hydroxylated MgO(111) surface (13.1 bridging OH per nm²) after adsorption of 6.6 HF per nm², A = 0.92 nm² per surface cell by r2SCAN+rVV10 (remark: a rebuilt layer, which a real surface needn't reach; from a provisional projection) => average F–Mg ICOHP of added F bonded to 3 Mg -1.25 eV, mean F-Mg bond order (ICOBI) for added F bonded to 3 Mg 0.10